Simulation summary

Calculations on a free-standing (001) film of 6 cation layers cut from polar orthorhombic (Pca21) ZrO2 (polar axis c, 1×2 cell, with 2 × (OH⁻ added on the positive face and H⁺ added on the negative face), doped with 2 In for Zr and 1 O vacancy per 53 Å² cell, dopants in the outermost cation layer at the polarization's positive face) with r2SCAN+rVV10 (remark: not checked against measurements; includes a lasting rearrangement of the host) yield an ECN_av(In) of 4.7, a mean In–ligand bond length of 2.128 Å, a ⟨q_Bader⟩ of In of 1.92 e, a closest In···In contact distance of 3.65 Å, a minimum distance between In and the oxygen vacancy of 2.46 Å and a bond-vector change averaged over bonds far from the dopants of 0.02 Å.

With r2SCAN+rVV10, we obtain for an unsupported 6-cation-layer slab model of the rutile (P42/mnm) TiO2 (110) surface ((2×1) slab cell, clean, 2 In-for-Ti substitution and 1 V_O per 38 Å² surface unit cell, dopants in the surface cation plane) (remark: not checked against measurements) an ECN_av(In) of 5.0, a mean In–ligand bond length of 2.132 Å, a ⟨q_Bader⟩ of In of 1.94 e, a closest In···In contact distance of 3.17 Å, a minimum distance between In and the oxygen vacancy of 1.44 Å and a bond-vector change averaged over bonds far from the dopants of 0.01 Å.

Calculations on a free-standing Hf0.5Zr0.5O2 slab (parent phase: monoclinic P21/c, orientation: (001), cation layers: 6) (Hf and Zr in alternate planes, 2×1 cell, bare, doped with 2 In for Hf and 1 O vacancy per 53 Å² cell, dopants in the second cation layer at the face with the lower vacuum level before doping) with r2SCAN+rVV10 (remark: not checked against measurements; includes a lasting rearrangement of the host) yield an ECN_av(In) of 5.35, a mean In–ligand bond length of 2.149 Å, a ⟨q_Bader⟩ of In of 1.94 e, a closest In···In contact distance of 3.47 Å, a minimum distance between In and the oxygen vacancy of 1.82 Å and a bond-vector change averaged over bonds far from the dopants of 0.07 Å.